| compound | symmetry | functional | result |
|---|---|---|---|
| CsGeF3 | R3m | r2SCAN, an upper bound | polar well depth 180.3 meV/atom; polarisation switching energy barrier E<sub>b</sub> 180.3 meV/atom |
| TbO(OH) | P2<sub>1</sub>/m, monoclinic | r2SCAN+rVV10 | polar well depth 0.0 meV/atom; polarisation switching energy barrier E<sub>b</sub> 0.0 meV/atom |
| K<sub>2</sub>SnO<sub>3</sub> | Cmc2<sub>1</sub>, orthorhombic | r2SCAN | polar well depth 5.1 meV/atom; polarisation switching energy barrier E<sub>b</sub> 5.1 meV/atom |
| ε-FeO(OH) | Pmn21 | r2SCAN+rVV10 | polar well depth 31.2 meV/atom; polarisation switching energy barrier E<sub>b</sub> 31.2 meV/atom |
| PbGe<sub>3</sub>Se<sub>4</sub> | R3m, rhombohedral | vdW-DF3-opt2 | polar well depth -1.8 meV/atom |
| SbNS2Cl6 | Immm | r2SCAN+rVV10 | polar well depth 0.0 meV/atom; polarisation switching energy barrier E<sub>b</sub> 0.0 meV/atom |
| rhombohedral Sb<sub>2</sub>Se<sub>3</sub> | R-3m, rhombohedral | r2SCAN+rVV10, an upper bound | polar well depth 0.0 meV/atom; polarisation switching energy barrier E<sub>b</sub> 0.0 meV/atom |
| rhombohedral CsGeCl<sub>3</sub> | - | r2SCAN+rVV10 | polar well depth 19.7 meV/atom; polarisation switching energy barrier E<sub>b</sub> 19.7 meV/atom |
| NbS<sub>2</sub>BrCl | P-1, triclinic | r2SCAN+rVV10 | polar well depth 0.0 meV/atom; polarisation switching energy barrier E<sub>b</sub> 0.0 meV/atom |
| Cs2SnS3 | Cmcm | r2SCAN+rVV10, an upper bound | polar well depth 0.0 meV/atom; polarisation switching energy barrier E<sub>b</sub> 0.0 meV/atom |
| CsGeI3 | R3m | vdW-DF-cx | polar well depth 3.0 meV/atom; polarisation switching energy barrier E<sub>b</sub> 3.0 meV/atom |
| KLaGeSe<sub>4</sub> | P2<sub>1</sub>, monoclinic | r2SCAN+rVV10 | polar well depth 4.5 meV/atom; polarisation switching energy barrier E<sub>b</sub> 4.5 meV/atom |
| LuAgZnS3 | R3m | r2SCAN | polar well depth 1.3 meV/atom; polarisation switching energy barrier E<sub>b</sub> 3.2 meV/atom |
| NaNbSe<sub>2</sub> | P6<sub>3</sub>/mmc, hexagonal | r2SCAN+rVV10, an upper bound | polar well depth 0.0 meV/atom; polarisation switching energy barrier E<sub>b</sub> 0.0 meV/atom |
| Zn(OH)<sub>2</sub> | P2<sub>1</sub>, monoclinic | rev-vdW-DF2 | polar well depth 56.4 meV/atom; polarisation switching energy barrier E<sub>b</sub> 56.4 meV/atom |
| AgTmGe<sub>2</sub>S<sub>4</sub> | Cm, monoclinic | r2SCAN+rVV10 | polar well depth 22.5 meV/atom; polarisation switching energy barrier E<sub>b</sub> 22.5 meV/atom |
| LiH2AsO4 | Fdd2 | r2SCAN+rVV10, an upper bound | polar well depth 5.3 meV/atom; polarisation switching energy barrier E<sub>b</sub> 5.3 meV/atom |
| (AsI<sub>3</sub>)(PI<sub>3</sub>) | P3, trigonal | r2SCAN+rVV10 | polar well depth 112.1 meV/atom; polarisation switching energy barrier E<sub>b</sub> 112.1 meV/atom |
| K5NaO2Cl2 | Amm2 | r2SCAN+rVV10, an upper bound | polar well depth 8.2 meV/atom; polarisation switching energy barrier E<sub>b</sub> 8.2 meV/atom |